First-principles data

## NaLaNb4O12 (space group I4/mmm)
r2SCAN results
mean electron mass: 0.48 m_e

## KCeMo2O8 (space group P-3m1)
r2SCAN+U results
mean electron mass: 2.90 m_e

## Rb2K2HgAs2 (space group R-3m)
r2SCAN+rVV10 results
mean electron mass: 0.29 m_e

## CsNp2Cl6 (space group C2/m)
r2SCAN+rVV10 results
mean electron mass: 23.00 m_e

## Ba3ScIrO6 (space group R-3c)
r2SCAN results
mean electron mass: 1.60 m_e

## ScGa2Br5 (space group C2/c)
r2SCAN+rVV10 results
mean electron mass: 1.40 m_e

## TiVO4 (space group I4_1md)
r2SCAN+U results
mean electron mass: 2.60 m_e

## YBiO3 (space group Pnma)
r2SCAN results
mean electron mass: 0.86 m_e

## CsDyMgTe3 (space group Cmcm)
r2SCAN+rVV10 results
mean electron mass: 0.51 m_e

## Na5PS4F2 (space group Amm2)
r2SCAN results
mean electron mass: 1.10 m_e

## K2CeTe3O12 (space group R-3m)
r2SCAN results
mean electron mass: 1.70 m_e

## Ac3O4I (space group P4/mmm)
r2SCAN results
mean electron mass: 0.39 m_e

## CuGaMo2O8 (space group C2/c)
r2SCAN results
mean electron mass: 1.60 m_e

## CsTlSiS3 (space group P-1)
r2SCAN+rVV10 results
mean electron mass: 1.20 m_e

## In2GeTe4 (space group I-4)
r2SCAN+rVV10 results
mean electron mass: 0.47 m_e

## MgV4O10 (space group P-1)
r2SCAN+U results
mean electron mass: 2.90 m_e

## BaCaB2O5 (space group P2_1/c)
r2SCAN results
mean electron mass: 0.52 m_e

## Sr2YNbO6 (space group C2/m)
r2SCAN results
mean electron mass: 0.95 m_e

## C10H16O4S2 (space group P-1)
r2SCAN+rVV10 results
mean electron mass: 3.70 m_e

## VOF (space group P2_1/c)
r2SCAN+U results
mean electron mass: 9.30 m_e

## K2Cu2PaS4 (space group C2/m)
r2SCAN results
mean electron mass: 3.00 m_e

## Cs3GaS3 (space group C2/m)
r2SCAN+rVV10 results
mean electron mass: 0.37 m_e

## KNiTiS3 (space group P2_1/m)
r2SCAN results
mean electron mass: 3.40 m_e

## Ag3SbO4 (space group P4_122)
r2SCAN results
mean electron mass: 0.40 m_e

## NaTl(BH4)2 (space group R-3m)
r2SCAN results
mean electron mass: 0.73 m_e

## CsUOsO6 (space group Imma)
r2SCAN results
mean electron mass: 2.80 m_e

## C16H15IN2 (space group P-1)
r2SCAN+rVV10 results
mean electron mass: 4.20 m_e

## AgCu2VSe4 (space group P-42m)
r2SCAN results
mean electron mass: 3.00 m_e

## Ra2NH (space group P-3m1)
r2SCAN+rVV10 results
mean electron mass: 0.26 m_e

## Ac2ClF5 (space group Immm)
r2SCAN results
mean electron mass: 0.52 m_e

## Na2Cu(CO3)2·3H2O (space group P21/c)
r2SCAN+rVV10 results
mean electron mass: 20.00 m_e

## KGeBr3 (space group P2_1/m)
r2SCAN+rVV10 results
mean electron mass: 0.52 m_e